Simulation summary

RhNiAl2 (space group P4/mmm) | DFT (PBEsol) (remark: doubtful: the average over energy may be far from the value at the Fermi level itself, and can even change the other way) | density of states within about 0.4 eV of the Fermi energy: 0.486 states/eV per atom
La5Ir2Zn5 (space group C2/m, no. 12), (100) surface, 5.7 Å thick film | HSE06 hybrid DFT | electron work function: 2.6 eV